Within transition-state theory on HSE06-D3(BJ)//r2SCAN+rVV10, the reaction O-H* + HfCp(NMe2)3 → O-Hf(C5H5)(NMe2)2* + HNMe2 (HfCp(NMe2)3 = (cyclopentadienyl)tris(dimethylamido)hafnium) at a full inhibitor layer of (dimethylamino)trimethylsilane (bound by SiMe3(NMe2) + H* → SiC3H9* + C2H7N; 2.8 per nm²), less one molecule per cell, on amorphous SiO2 with 4.1 OH per nm² (1.45 nm² cell, gas at 10 Pa) (remark: not checked against measurements; one patch of a glass that a learned potential made; the slab has a lower form; with estimated vibrations) is found to have an Arrhenius activation energy of the reaction from the adsorbed state at 250 °C of 0.20 eV, a log10 k_fwd (k_fwd in s⁻¹, adsorbed reactant) at 250 °C of 9.5, a log10 of the rate constant of the reverse reaction in s⁻¹ at 250 °C of 11.2 and a lg of the reactive collision probability at the surface at 250 °C of -2.7.